Compound	Space group	Case	Theory	Remark	Result
NbS$_{4}$W	P$\bar{6}$m2	Sc$_{\mathrm{Nb}}$ defect, dopant: Sc, 25%	optB88-vdW	doubtful: the average over energy may be far from the value at the Fermi level itself, and can even change the other way	density of states N(E) averaged over approximately E$_{F}$ ± 0.4 eV 0.281 states/eV per atom
MoN$_{2}$W	Pmm2	S$_{\mathrm{N}}$ defect (next to 4 Mo and 2 W), dopant: S, 25%	RPBE	-	density of states N(E) averaged over approximately E$_{F}$ ± 0.4 eV 0.556 states/eV per atom
VTi3Si4	Pmmm	Hf substituting for Ti (site 3 of 3), 1 in 12	PBEsol	-	density of states N(E) averaged over approximately E$_{F}$ ± 0.4 eV 0.639 states/eV per atom
Fe2Ni3	R-3m	Mn substituting for Ni (next to 12 Ni), 16.7% Mn	LDA	-	density of states N(E) averaged over approximately E$_{F}$ ± 0.4 eV 1.422 states/eV per atom; electron spin polarization in an energy window around E$_{F}$ -28.85 %; total spin magnetic moment of the cell 12.42 Bohr magnetons; maximum spin magnetic moment on a single atom 2.509 Bohr magnetons
B1 aluminum arsenide	-	V$_{\mathrm{As}}^{0}$ defect, supercell size: 54 atoms	LAK	doubtful	density of states N(E) averaged over approximately E$_{F}$ ± 0.4 eV 0.239 states/eV per atom
PdNiSi	P31m	Pt substituting for Ni, 1 in 9	PBEsol	-	density of states N(E) averaged over approximately E$_{F}$ ± 0.4 eV 0.254 states/eV per atom
B2 ruthenium aluminide	Pm$\bar{3}$m	Al$_{\mathrm{Ru}}^{0}$ defect, supercell size: 32 atoms	PBEsol	-	density of states N(E) averaged over approximately E$_{F}$ ± 0.4 eV 0.635 states/eV per atom
AgAl$_{6}$	C2/m	V$_{\mathrm{Al}}^{0}$ defect (next to 1 Ag and 11 Al), supercell size: 28 atoms	PBEsol	-	density of states N(E) averaged over approximately E$_{F}$ ± 0.4 eV 0.419 states/eV per atom
N$_{3}$Sc$_{2}$Y	I4/mmm	-	PBEsol	-	density of states N(E) averaged over approximately E$_{F}$ ± 0.4 eV 0.040 states/eV per atom
As$_{3}$ClI$_{2}$Sn$_{6}$	C2/m	-	r²SCAN	-	density of states N(E) averaged over approximately E$_{F}$ ± 0.4 eV 0.094 states/eV per atom
GaGe$_{2}$SbTe$_{5}$	P3m1	-	rev-vdW-DF2	-	density of states N(E) averaged over approximately E$_{F}$ ± 0.4 eV 0.345 states/eV per atom
Sn3C2Ge	P3m1	N substituting for C (site 2 of 2), 12.5% N	PBE+D3(BJ)	-	density of states N(E) averaged over approximately E$_{F}$ ± 0.4 eV 0.246 states/eV per atom